Computed values

crystal; system; method; remark; result
polar Pca2₁ HfO2 containing La on 6.25% of cation sites together with compensating O-site vacancies on 1.56% of O sites; stress-free, one quasi-random Hf30La2O63 cell; HSE; -; "average clamped static dielectric constant 22.0; clamped static relative permittivity along a (long axis) 19.6; constant-strain static dielectric constant, b-axis component 23.0; static dielectric constant along the polar c axis at fixed strain 23.3"
monoclinic (P21/c) HfO2 with uncompensated vacancies on 1.56% of the O sites; clamped to the polar phase's (111) plane at -2% biaxial strain, in its own lowest orientation, Hf32O63 cell; LDA; "not checked against measurements; the monoclinic phase is strongly distorted"; "average clamped static dielectric constant 19.8; εr,⊥ (static, clamped), long axis ~55° and twofold axis ~55° to the film's normal, normal within its acute angle 19.2; average high-frequency dielectric constant ε∞ 5.14; smallest principal static relative permittivity, strain-clamped 15.0; intermediate principal static dielectric constant (strain-clamped) 19.2; highest principal static relative permittivity at constant strain 25.2"
O-deficient, Er-doped monoclinic Hf0.5Zr0.5O2 (P21/c), 12.5% of cation sites holding Er and 3.12% of O sites empty for charge neutrality; stress-free, one quasi-random Hf14Zr14Er4O62 cell; r2SCAN+rVV10; -; "average clamped static dielectric constant 18.1; smallest principal static relative permittivity, strain-clamped 15.5; intermediate principal static dielectric constant (strain-clamped) 18.5; highest principal static relative permittivity at constant strain 20.1"
polar Pca2₁ Hf0.5Zr0.5O2 containing Sc on 12.5% of cation sites together with compensating O-site vacancies on 3.12% of O sites; (111) film at -2% biaxial strain, one quasi-random Hf14Zr14Sc4O62 cell; GGA-PBEsol; "not checked against measurements; the polar phase is strongly distorted"; "average clamped static dielectric constant 34.2; low-frequency dielectric constant along the growth direction at constant strain 36.0; average high-frequency dielectric constant ε∞ 5.25; clamped static relative permittivity along a (long axis) 22.8; constant-strain static dielectric constant, b-axis component 28.2; static dielectric constant along the polar c axis at fixed strain 51.6"